Simulation summary

The Zn_Cu–F_Cu defect pair in Cu (Fm-3m) (108-site supercell, 2.35 Å apart, on lattice sites 2.53 Å apart, sharing 3 host neighbours) was studied in r2SCAN meta-GGA (remark: this method missed its lab check on indium's pairs in Cu and Ag), where its Eb (positive if bound) equals 0.093 eV.
Within HSE06+rVV10 on r²SCAN+rVV10 geometries, one Ga atom on a free-standing 1H-MoTe2 monolayer with a top-bottom Te vacancy pair at the closest possible separation (remark: the same calculation in r2SCAN+rVV10 missed its lab check; at its deepest site the atom has taken the place of one Mo, which it pushed off) is found to have an E_ads at the most favorable site, referenced to the isolated atom, positive for binding of 3.75 eV and a lowest-energy-site energy with respect to an adatom on the pristine monolayer of -2.10 eV.
Br/1H-WSe2 (one Br atom, pristine free-standing monolayer) was studied in r²SCAN+rVV10 (remark: barely checked against measurements), where its binding energy Eb at the lowest-energy site (with respect to the isolated atom, positive for binding) equals 0.82 eV and its deepest-site energy with respect to half a Br2 molecule equals 0.33 eV.
The Cl-N complex (off-center substitutional Cl at the Ru site, interstitial N) in Ru (P63/mmc) (96-site supercell, 4.41 Å apart, sharing 1 host neighbour, Cl beside 4 Ru, N beside 5 Ru) was studied in PBEsol on rescaled r²SCAN geometries (remark: not checked against measurements; may include binding to the vacancy beside Cl; the interaction reaches far, so further shells and periodic images may matter; may not be converged with the k-mesh), where its Eb (positive if bound) equals 0.081 eV.
The substitutional-interstitial Ru-N pair (Ru on the Al site) in Al (Fm-3m) (108-site supercell) was studied in PBEsol on rescaled r²SCAN geometries (remark: not checked against measurements; may not be converged with the k-mesh), where its binding energy Eb in the most energetically favorable arrangement identified (positive values indicate attraction) equals 0.030 eV.
Within r²SCAN+rVV10, one Br atom on free-standing graphene with a divacancy rebuilt as three pentagons and three heptagons (remark: barely checked against measurements) is found to have a binding energy Eb at the lowest-energy site (with respect to the isolated atom, positive for binding) of 1.31 eV, a deepest-site energy with respect to half a Br2 molecule of -0.15 eV and a relative stability vs an adatom on the pristine sheet at the deepest site (negative = more stable) of -0.57 eV.
Within PBEsol on rescaled r²SCAN geometries, the substitutional-interstitial Ta-N pair (Ta on the Mo site) in Mo (Im-3m) (108-site supercell, 1.96 Å apart, sharing 4 host neighbours, N beside 5 Mo) (remark: not checked against measurements) is found to have an Eb (positive if bound) of -0.142 eV.
Within r2SCAN meta-GGA, the C-C pair (interstitial C) in Co (Fm-3m) (108-site supercell) (remark: not checked against measurements; r2SCAN overstates cobalt's moment) is found to have a binding energy Eb in the most energetically favorable arrangement identified (positive values indicate attraction) of 0.158 eV.
one Hf atom on a free-standing graphene membrane with a F-terminated nanopore made by removing one six-membered ring, with 6 rim atoms bearing one F each was studied in r²SCAN+rVV10 (remark: this method missed its lab check; a lower state that displaces an atom of the sheet isn't counted), where its E_ads at the most favorable site, referenced to the isolated atom, positive for binding equals 2.17 eV, its energy change on moving one Hf atom from the bulk to its most stable site equals 4.52 eV and its lowest-energy-site energy with respect to an adatom on the pristine monolayer equals -0.53 eV.
Within HSE06+rVV10 on r²SCAN+rVV10 geometries, one Cd atom on free-standing monolayer 1T-ZrS2 with two S vacancies, one in each face and as close as they can be (remark: the same calculation in r2SCAN+rVV10 missed its lab check; the empty opening is metastable) is found to have an E_ads at the most favorable site, referenced to the isolated atom, positive for binding of 1.07 eV, a transition-state energy relative to the isolated atom, for passage through the sheet of 0.49 eV, a lowest-energy-site energy with respect to an adatom on the pristine monolayer of -0.85 eV and an energy of the penetration transition state referenced to the adatom on the pristine sheet of 0.71 eV.
Cd (single atom) / free-standing pristine 1L GaSe was studied in RPBE on r²SCAN+rVV10 geometries (remark: the same calculation in r2SCAN+rVV10 missed its lab check), where its E_ads at the most favorable site, referenced to the isolated atom, positive for binding equals -0.16 eV and its transition-state energy relative to the isolated atom, for passage through the sheet equals 2.64 eV.
one P guest atom on free-standing monolayer 1H-WS2 with a top-and-bottom pair of V_S (closest possible) was studied in rev-vdW-DF2 on r²SCAN+rVV10 geometries (remark: barely checked against measurements), where its binding energy Eb at the lowest-energy site (with respect to the isolated atom, positive for binding) equals 4.45 eV and its relative stability vs an adatom on the pristine sheet at the deepest site (negative = more stable) equals -3.70 eV.
Within RPBE-D3(0) on r²SCAN+rVV10 geometries, one B atom on isolated single-layer h-BN with a tetravacancy (N + 3 nearest neighbours) whose 6 rim atoms are O-substituted (remark: barely checked against measurements) is found to have a binding energy Eb at the lowest-energy site (with respect to the isolated atom, positive for binding) of 2.45 eV and a relative stability vs an adatom on the pristine sheet at the deepest site (negative = more stable) of -1.88 eV.
Ga adatom on freestanding 1H-MoS2 (monolayer) with a triple S-column vacancy around one ring was studied in rev-vdW-DF2 on r²SCAN+rVV10 geometries (remark: the same calculation in r2SCAN+rVV10 missed its lab check), where its E_ads at the most favorable site, referenced to the isolated atom, positive for binding equals 3.43 eV, its transition-state energy relative to the isolated atom, for passage through the sheet equals -2.45 eV, its lowest-energy-site energy with respect to an adatom on the pristine monolayer equals -2.12 eV and its energy of the penetration transition state referenced to the adatom on the pristine sheet equals -1.14 eV.
Within HSE06-D3(BJ) on r²SCAN+rVV10 geometries, one H atom on free-standing monolayer h-BN with a four-atom hole (one B and its three neighbours) (remark: barely checked against measurements) is found to have a binding energy Eb at the lowest-energy site (with respect to the isolated atom, positive for binding) of 1.70 eV, a deepest-site energy with respect to half a H2 molecule of 0.56 eV and a relative stability vs an adatom on the pristine sheet at the deepest site (negative = more stable) of -1.67 eV.
The H_i-N_i defect pair in Rh (Fm-3m) (108-site supercell, 3.94 Å apart, sharing 1 host neighbour, H beside 6 Rh, N beside 6 Rh) was studied in RPBE on rescaled r²SCAN geometries (remark: not checked against measurements), where its Eb (positive if bound) equals -0.048 eV.